Calculated properties

PBEsol+DMFT gives TaRuNi4 (space group F-43m) a largest persistent d-electron local moment in the paramagnet of 0.281 μ_B and a largest instantaneous d-shell magnetic moment of 1.536 μ_B. PBEsol+DMFT predicts that a Hf substitutional on vanadium (Hf_{V}) in TiAl3-type Pt3V (1-in-9 replacement) has a largest persistent d-electron local moment in the paramagnet of 0.642 μ_B and a largest instantaneous d-shell magnetic moment of 1.971 μ_B. PBEsol+DMFT predicts that a Cd substitutional on Pt (CdPt) in L12 PtFe3 (space group Pm-3m) (1-in-8 replacement) has a largest persistent d-electron local moment in the paramagnet of 1.984 μ_B and a largest instantaneous d-shell magnetic moment of 2.483 μ_B. PBEsol+DMFT predicts that monoclinic V2SeS3H2 (space group Pm) has a largest persistent d-electron local moment in the paramagnet of 0.000 μ_B and a largest instantaneous d-shell magnetic moment of 1.737 μ_B. PBEsol+DMFT gives an As substitutional on Al (AsAl) in CsCl-type cobalt monoaluminide (25% As doping) a largest persistent d-electron local moment in the paramagnet of 0.320 μ_B and a largest instantaneous d-shell magnetic moment of 1.336 μ_B. PBEsol+DMFT gives a neutral Fe antisite on the Mo site (FeMo) in tetragonal Fe4Mo (space group I4/m) (25-site supercell) a largest persistent d-electron local moment in the paramagnet of 1.685 μ_B and a largest instantaneous d-shell magnetic moment of 2.318 μ_B. PBEsol+DMFT predicts that a neutral missing Fe atom (VFe) in tetragonal Ga2CuRh4Fe (space group P4/mmm) (32-site supercell) has a largest persistent d-electron local moment in the paramagnet of 2.967 μ_B and a largest instantaneous d-shell magnetic moment of 3.105 μ_B. PBEsol+DMFT predicts that a tetragonal PdCoTi2(110) slab (space group P4/mmm) (d_slab = 5.9 Å) has a largest persistent d-electron local moment in the paramagnet of 0.258 μ_B, a largest instantaneous d-shell magnetic moment of 1.684 μ_B and a ratio of the quasiparticle effective mass to the band mass of 1.301. PBEsol+DMFT gives trigonal Mo5CrTa4C4N6 (space group P3m1) (pair in the far arrangement) a largest persistent d-electron local moment in the paramagnet of 0.303 μ_B and a largest instantaneous d-shell magnetic moment of 1.964 μ_B. PBEsol+DMFT predicts that orthorhombic Rh3MnLa2Sb4 (space group C222) has a largest persistent d-electron local moment in the paramagnet of 3.523 μ_B and a largest instantaneous d-shell magnetic moment of 3.665 μ_B. PBEsol+DMFT gives Co substituting for Ir (next to 6 Gd and 3 In) in GdIrIn (space group P31m) (1 in 9) a largest persistent d-electron local moment in the paramagnet of 0.361 μ_B and a largest instantaneous d-shell magnetic moment of 1.486 μ_B. PBEsol+DMFT gives the (100) surface of Fe2NiAs (space group I4/mmm) (7.0 Å film) a largest persistent d-electron local moment in the paramagnet of 2.557 μ_B and a largest instantaneous d-shell magnetic moment of 2.744 μ_B. PBEsol+DMFT predicts that a Hf substitutional on Ti (HfTi) in tetragonal Ti2Ba2O5 (space group P4/mmm) (1-in-8 replacement) has a largest persistent d-electron local moment in the paramagnet of 0.609 μ_B and a largest instantaneous d-shell magnetic moment of 1.506 μ_B. PBEsol+DMFT gives a Ga substitutional on Si (GaSi) (next to 9 Ir and 1 Ni) in orthorhombic NiIr3Si2 (space group Pmc2_1) (1-in-8 replacement) a largest persistent d-electron local moment in the paramagnet of 0.116 μ_B and a largest instantaneous d-shell magnetic moment of 1.008 μ_B. PBEsol+DMFT gives WCrFeAl (space group F-43m) a largest persistent d-electron local moment in the paramagnet of 0.595 μ_B and a largest instantaneous d-shell magnetic moment of 1.926 μ_B. PBEsol+DMFT gives orthorhombic cobalt arsenide sulfide (CoAsS) (space group Pmn2_1) a largest persistent d-electron local moment in the paramagnet of 0.000 μ_B and a largest instantaneous d-shell magnetic moment of 1.313 μ_B. PBEsol+DMFT predicts that a Mo substitutional on Mn (MoMn) in cubic Co2MnTa (space group Fm-3m) (1-in-8 replacement) has a largest persistent d-electron local moment in the paramagnet of 3.574 μ_B and a largest instantaneous d-shell magnetic moment of 3.730 μ_B. PBEsol+DMFT predicts that a Fe substitutional on Ni (FeNi) in cubic rubidium nickel trifluoride (space group Pm-3m) (1-in-6 replacement) has a largest persistent d-electron local moment in the paramagnet of 3.907 μ_B and a largest instantaneous d-shell magnetic moment of 3.919 μ_B. PBEsol+DMFT predicts that an As substitutional on Sb (AsSb) in cubic CuSbSe (space group P2_13) (1-in-8 replacement) has a largest persistent d-electron local moment in the paramagnet of 0.012 μ_B and a largest instantaneous d-shell magnetic moment of 0.418 μ_B. PBEsol+DMFT gives an Ag substitutional on Rh (AgRh) in tetragonal PtRh2Sc (space group P4/mmm) (25% Ag doping) a largest persistent d-electron local moment in the paramagnet of 0.110 μ_B and a largest instantaneous d-shell magnetic moment of 1.234 μ_B. PBEsol+DMFT gives infinite-layer CuSrO2 a largest persistent d-electron local moment in the paramagnet of 0.163 μ_B and a largest instantaneous d-shell magnetic moment of 0.748 μ_B. PBEsol+DMFT predicts that L12 Ru3Nb has a largest persistent d-electron local moment in the paramagnet of 0.165 μ_B and a largest instantaneous d-shell magnetic moment of 1.704 μ_B. PBEsol+DMFT gives rhombohedral HfCr2CaO6 (space group R3) a largest persistent d-electron local moment in the paramagnet of 2.910 μ_B and a largest instantaneous d-shell magnetic moment of 3.051 μ_B. PBEsol+DMFT gives rhombohedral Al4Pd2Fe (space group R-3m) a largest persistent d-electron local moment in the paramagnet of 0.411 μ_B, a largest instantaneous d-shell magnetic moment of 1.725 μ_B and a ratio of the quasiparticle effective mass to the band mass of 1.368. PBEsol+DMFT predicts that Zn substituting for Co in VCo2Ga (space group Fm-3m) (1 in 16) has a largest persistent d-electron local moment in the paramagnet of 0.636 μ_B and a largest instantaneous d-shell magnetic moment of 1.859 μ_B. PBEsol+DMFT predicts that monoclinic Pt2SnTiS8 (space group P2/m) has a largest persistent d-electron local moment in the paramagnet of 0.000 μ_B and a largest instantaneous d-shell magnetic moment of 1.416 μ_B. PBEsol+DMFT predicts that a Pt substitutional on Ni (PtNi) in cubic Zn3Ni2Ge (space group Fd-3m) (1-in-8 replacement) has a largest persistent d-electron local moment in the paramagnet of 0.041 μ_B and a largest instantaneous d-shell magnetic moment of 0.925 μ_B. PBEsol+DMFT gives cubic Cu12Pt3Ni (space group Im-3m) a largest persistent d-electron local moment in the paramagnet of 0.251 μ_B, a largest instantaneous d-shell magnetic moment of 0.962 μ_B and a ratio of the quasiparticle effective mass to the band mass of 1.151. PBEsol+DMFT predicts that BaNiCu2 (space group R-3m) has a largest persistent d-electron local moment in the paramagnet of 0.115 μ_B and a largest instantaneous d-shell magnetic moment of 0.940 μ_B. PBEsol+DMFT predicts that orthorhombic SnMn3N (space group Cmcm) has a largest persistent d-electron local moment in the paramagnet of 2.724 μ_B and a largest instantaneous d-shell magnetic moment of 3.099 μ_B. PBEsol+DMFT gives a neutral Cr vacancy in CrPd5P (space group P4/mmm) (28-atom cell) a largest persistent d-electron local moment in the paramagnet of 4.198 μ_B and a largest instantaneous d-shell magnetic moment of 4.310 μ_B. PBEsol+DMFT gives tetragonal NbSi7C8 (space group P-4m2) a largest persistent d-electron local moment in the paramagnet of 0.352 μ_B and a largest instantaneous d-shell magnetic moment of 1.634 μ_B.